Computed values

one adsorbed Cu atom at a B-type step (triangular microfacet) of Cu(111) with an alternating Cu–Ag step edge; transition-state theory on r²SCAN+rVV10 (remark: this method missed its lab check on barriers; the adatom is metastable, as it's lower once it enters or rearranges the surface; the added element's arrangement is assumed; only a scale, as the barrier is under 3 kT); adatom jump rate per path on the terrace at 25 °C 1.6e+11 s⁻¹; adatom jump rate per path on the terrace at 100 °C 2.6e+11 s⁻¹; adatom jump rate per path on the terrace at 250 °C 4.7e+11 s⁻¹; adatom jump rate per path on the terrace at 400 °C 6.4e+11 s⁻¹